Calculated properties

- HfVO4 (space group P2/c, #13): r²SCAN+U, quasi-harmonic to first order r2SCAN+U mean linear CTE at 300 K 6.5 ppm/°C, mean linear thermal expansion coefficient from 300 to 1000 K calculated with r2SCAN+U 7.8 ppm/°C, Grüneisen γ (r²SCAN+U, 300 K) 1.55, (∂p/∂T)_V (300 K, r2SCAN+U) 4.58 MPa/K
- CuCr2O4 (space group I41/amd): r²SCAN+U, quasi-harmonic to first order r2SCAN+U mean linear CTE at 300 K 10.0 ppm/°C, mean linear thermal expansion coefficient from 300 to 1000 K calculated with r2SCAN+U 11.7 ppm/°C, Grüneisen γ (r²SCAN+U, 300 K) 1.78, (∂p/∂T)_V (300 K, r2SCAN+U) 5.28 MPa/K
- Ni2Mn3O8 (space group C2/m): r²SCAN+U, quasi-harmonic to first order r2SCAN+U mean linear CTE at 300 K 6.4 ppm/°C, mean linear thermal expansion coefficient from 300 to 1000 K calculated with r2SCAN+U 8.2 ppm/°C, Grüneisen γ (r²SCAN+U, 300 K) 0.94, (∂p/∂T)_V (300 K, r2SCAN+U) 2.76 MPa/K
- Ni2GeO4 (space group Fd-3m): r²SCAN+U+rVV10, quasi-harmonic to first order r2SCAN+U mean linear CTE at 300 K 5.7 ppm/°C, mean linear thermal expansion coefficient from 300 to 1000 K calculated with r2SCAN+U 7.2 ppm/°C, Grüneisen γ (r²SCAN+U, 300 K) 1.15, (∂p/∂T)_V (300 K, r2SCAN+U) 3.55 MPa/K
- alpha-Gd2Mo3O12: r²SCAN+U+rVV10, quasi-harmonic to first order r2SCAN+U mean linear CTE at 300 K 6.8 ppm/°C, mean linear thermal expansion coefficient from 300 to 1000 K calculated with r2SCAN+U 7.8 ppm/°C, Grüneisen γ (r²SCAN+U, 300 K) 0.70, (∂p/∂T)_V (300 K, r2SCAN+U) 1.58 MPa/K
- BaLa8CoSi6O26 (space group P3, #143): r²SCAN+U, quasi-harmonic to first order r2SCAN+U mean linear CTE at 300 K 9.0 ppm/°C, mean linear thermal expansion coefficient from 300 to 1000 K calculated with r2SCAN+U 10.0 ppm/°C, Grüneisen γ (r²SCAN+U, 300 K) 1.46, (∂p/∂T)_V (300 K, r2SCAN+U) 3.21 MPa/K